Calculated properties

| compound | symmetry | system | theory | remark | E_vac − E_F [eV] |
|---|---|---|---|---|---|
| CMn₂Zn | - | (11-20) slab, thickness t ≈ 8 Å (ordered-cell indices), Cr substitution at the outermost Mn sites | HSE | doubtful | 4.34 |
| Co₂Fe₂NiPt | P-3m1, trigonal | (10-10) slab, film thickness 10.5 Å | r²SCAN | - | 4.23 |
| MgNiSi | Pnma, orthorhombic | (010) slab, film thickness 4.0 Å | r2SCAN+rVV10 | - | 3.81 |
| Ir₅Rh₄ | Immm, orthorhombic | (001) slab, film thickness 11.4 Å | r2SCAN+SOC | - | 5.48 |